Formula, Symmetry, Method, Remark, net magnetic moment μ [μ_B/atom]
Ga6Cr2Hf3, #59, r2SCAN meta-GGA, -, 0.00
Cu15Au4Ge, P4/mmm, r2SCAN meta-GGA, -, 0.00
ordered Cd0.8Zn0.2Te, #119, r2SCAN+rVV10, -, 0.00
Ca7MgSi8Te8O48, P312, r2SCANh, -, 0.00
B20 RuGe, P213, r2SCANh, -, 0.00
La2PoI2, P-3m1, vdW-DF3-opt2, -, 0.00
CdIr3La6, #11, r2SCAN+rVV10, -, 0.00
Mg9In, P-6m2, r2SCAN meta-GGA, -, 0.00
TlHoTe4, P4/nbm, r2SCAN+rVV10, 4f moments left out, 0.00
Fe8CoZn3O16, #115, r2SCAN+U, -, 0.00
PbSi7, #215, r2SCAN+rVV10, -, 0.00
BeCdS2, #33, HSE06+D3, -, 0.00
La2InO2, I4/mmm, r2SCAN meta-GGA, -, 0.00
Lu16Bi15AuO48, R3, r2SCAN meta-GGA, the magnetic order is undecided, 0.03
Ba16Co15SbO48, P-1, r2SCAN+U, the magnetic order is undecided, 0.03
YRu2Ge2, I4/mmm, r2SCAN meta-GGA, -, 0.00
Y4Mg3In, R-3m, r2SCAN meta-GGA, -, 0.00
huntite-type erbium iron borate, #155, r2SCAN+U, 4f moments left out, 0.00
scandium tantalate (ScTaO4), #65, r2SCAN meta-GGA, -, 0.00
GaSiO3, #96, r2SCAN meta-GGA, -, 0.00
In2Te3O9, #62, r2SCAN meta-GGA, -, 0.00
ordered Sc2Se0.5S2.5, #8, r2SCAN meta-GGA, -, 0.00
Mg4GeN4, #2, HSE06 hybrid DFT, -, 0.00
Sr2Au2Bi, Cmmm, r2SCAN+rVV10, -, 0.00